DFT results

P63/mmc Ti2AlC(0001) on P6/mmm TaB2(0001) by r²SCAN+rVV10 -> work of separation 7.50 J/m², shortest distance across 2.37 Å, contact potential -1.50 eV
Pd impurity at the Ni site of the NiSi(010)/Si(001) heterointerface, 1.69×10¹⁴ per cm² by r2SCAN (remark: an idealized interface; this method failed its lab check) -> energy relative to the main interface site (as an interstitial, in the interior of Si) 1.89 eV, energy relative to the main interface site (in place of Ni, in the second atomic layer of NiSi) 0.00 eV, energy relative to the main interface site (in place of Ni, in the third atomic layer of NiSi) 0.49 eV, energy relative to the main interface site (in place of Ni, in the interior of NiSi) 0.39 eV
Ta5Si3 on a Si(111) substrate, with F segregation by r²SCAN with HSE06 band edges (remark: this method failed its lab check) -> electron barrier 0.49 eV, hole barrier 0.63 eV
MnCu2Al on an AlSb(001) substrate by r²SCAN with HSE06 band edges (remark: this method failed its lab check) -> electron barrier 0.95 eV, hole barrier 0.62 eV
TiSe on AlSb(001) by r2SCAN -> interface energy 0.54 J/m²
amorphous SiO2/largely crystalline HfO2 with an oxide layer of 75% P and 25% Y by r2SCAN (remark: a learned potential made the glass) -> added thickness 3.579 Å
Na(111)/MoSe2(0001) junction by r²SCAN+rVV10 -> shortest distance across 2.93 Å, interface dipole -1.74 eV
HoMg(110)/Ag2BaGeS4(110) by r²SCAN+rVV10 with HSE06 band edges (remark: this method failed a lab check: a barrier's change between two metals on one substrate; 4f levels left out) -> electron barrier 0.37 eV, hole barrier 1.26 eV
Ti2AlN(0001)/BiTaO4(100) junction by r²SCAN+rVV10 -> shortest distance across 1.99 Å
Pm-3m CsPbCl3(110) on Pm-3m RbHgF3(110) by r²SCAN+rVV10 with HSE06 band edges -> valence offset (film less substrate) 1.25 eV
ML ZrS2 supported on Co(0001) by r²SCAN+rVV10 -> unrelaxed work of separation 1.424 J/m², spacing 2.012 Å, work function of the contact 5.122 eV, change of vacuum level on adding the sheet 0.080 eV
Sm on a β-Ga2O3(100) substrate by r²SCAN with HSE06 band edges (remark: this method failed its lab check; 4f levels left out) -> electron barrier 0.36 eV, hole barrier 3.83 eV
TiNi3 on AlGaN2(0001) by r²SCAN with HSE06 band edges (remark: this method failed its lab check) -> electron barrier 2.36 eV, hole barrier 1.82 eV
P-3m1 MgBe2N2(10-11) on P212121 BaSiO3(001) by r²SCAN+rVV10 -> work of separation 0.82 J/m², shortest distance across 1.66 Å, interface dipole 1.59 eV
Nb4N5(001)/Ti6O(10-10) junction by r²SCAN+rVV10 -> work of separation 3.69 J/m², shortest distance across 1.95 Å, contact potential -0.11 eV
Ag(111) on ZnAl2O4(001) (spinel structure) by r²SCAN+rVV10 with HSE06 band edges -> electron barrier 2.48 eV
InxGa1−xSb (x = 0.3125)/HgxMg1−xSe (x = 0.0625) heterojunction grown on InAs(110) by HSE06 with spin–orbit coupling (remark: this method failed a lab check: barrier for electrons) -> electron barrier from the first layer into the second -0.023 eV
ZnAl2Se4(100)/CsPbF3(100) by r²SCAN+rVV10 with HSE06 band edges -> valence offset (film less substrate) -3.13 eV
CuAlSe2(110)/AlInP2(100) [zincblende (110)] by r²SCAN+rVV10 with HSE06 band edges (remark: not checked against measurements) -> valence offset (film less substrate) -0.11 eV, conduction offset (film less substrate) 0.01 eV
CdSnP2(110)/SiO2(100) (P4_12_12) junction by r²SCAN+rVV10 -> shortest distance across 1.64 Å
PdCu3(111)/TiTe2(0001) junction by r²SCAN+rVV10 -> work of separation 1.24 J/m², shortest distance across 2.56 Å, contact potential -0.04 eV
2D heterostructure ZrSeS/MoxW1−xTe2 (x = 0.25) by r²SCAN+rVV10 (remark: unreliable, as it has next to no gap) -> binding energy 15.58 meV/Å², spacing 3.582 Å, interface dipole 0.195 eV
InGaSb2(100) [zincblende (110)]/SnTe(110) junction by r²SCAN+rVV10 -> work of separation 0.77 J/m², shortest distance across 2.91 Å, interface dipole -0.04 eV
Pd(111) on CuAlO2(01−12) (delafossite structure) by r²SCAN+rVV10 with HSE06 band edges -> electron barrier 2.09 eV
Pm-3n Mo3Si(111) on P63/mmc InGaO3(0001) by r²SCAN+rVV10 -> shortest distance across 1.95 Å, interface dipole -0.71 eV
RuAl(110) on Mo-ended SrMoO3(001) (cubic perovskite structure) by r²SCAN+rVV10 (remark: this method failed its lab check) -> work of separation 2.27 J/m², work of adhesion (at most twice the metal's surface energy) 2.27 J/m², contact angle 99 degrees
F-43m BeS(111)B on P63/mmc WSe2(0001) by r²SCAN+rVV10 -> work of separation 0.55 J/m², shortest distance across 2.26 Å, interface dipole 1.24 eV
largely disordered Al3Ru on amorphous Al2O3 with 4.5 O/nm² between them by r2SCAN (remark: a learned potential made the glass; this method failed its lab check) -> effective work function 3.742 eV
GaP(111)B/YOF(0001) junction by r²SCAN+rVV10 -> work of separation 0.50 J/m², shortest distance across 1.92 Å, interface dipole 0.66 eV
SnF4(001)/InP(100) by r²SCAN+rVV10 with HSE06 band edges -> valence offset (film less substrate) -4.26 eV, conduction offset (film less substrate) -0.10 eV
2D heterostructure InSe/BiITe by r²SCAN+rVV10 with HSE06 band edges (remark: this method failed a lab check: barrier for holes) -> hole barrier from the lower sheet into the upper 0.660 eV
YScO3/SrSnO3 heterojunction grown on YScO3(001) by a dielectric-dependent hybrid with spin–orbit coupling -> hole barrier from the first layer into the second 0.912 eV, computed first layer's gap 6.718 eV, computed second layer's gap 4.598 eV